| crystal | case | theory | remark | result |
|---|---|---|---|---|
| corundum (alumina) | Rh_Al center, net spin 1 μB at charge -3 and 0 μB at charge -4 | DFT-HSE06 | one charge is never the lowest (negative U); an unsure charge correction; such values missed their lab check | relaxation energy (charge -3, from the geometry of charge -4) 1.71 eV; Huang Rhys factor (charge -3, from the geometry of charge -4) 56; effective phonon energy (charge -3, along the -3/-4 configuration coordinate) 25 meV; relaxation energy (charge -4, from the geometry of charge -3) 1.71 eV; Huang Rhys factor (charge -4, from the geometry of charge -3) 48; effective phonon energy (charge -4, along the -3/-4 configuration coordinate) 30 meV |
| baddeleyite-type hafnium oxide | H_i center, charge 0, spin 1/2, about C1 symmetry, nucleus: O with 3 Hf at 2.04 to 2.14 Å and 1 H at 2.20 Å, 2.2 Å from the atom with the most spin | DFT-HSE06 | this charge is never the stable one | isotropic ¹⁷O hyperfine coupling a -19.6 MHz; axial ¹⁷O hyperfine coupling b (A∥ = a + 2b) -10.9 MHz; net spin on the atom (in its Voronoi cell) 0.062 electrons; net s spin on the atom (in its PAW sphere) 0.003 electrons; net p spin on the atom (in its PAW sphere) 0.052 electrons |
| methylated amorphous SiO2 (a model of SiOCH), with 2.8 Si-CH3 and 1.4 OH per nm² | reaction C4H10O3P* + H2O → BuPO3H2 + OH* at a full inhibitor layer of butylphosphonic acid (bound by BuPO3H2 + OH* → PC4H10O3* + H2O; 0.7 per nm²), 1.45 nm² cell | r2SCAN+rVV10 | this method missed its lab check on layers' densities and losses; one patch of a glass that a learned potential made; the products lie above the transition state; the saddle covers only an earlier part of the step; the slab may have a lower form | activation barrier (from the adsorbed state) 0.63 eV; transition-state energy (relative to the separated reactants) 0.07 eV |
| wurtzite GaN with B on 12.5% of the cation sites | stress-free, one quasi-random Ga42B6N48 cell, uniform polarization reversal through the layered hexagonal structure | DFT-PBEsol | not checked against measurements | switching barrier 405.5 meV per formula unit; energy of the reversed state relative to the start, with the dopants left in place 0.8 meV per formula unit |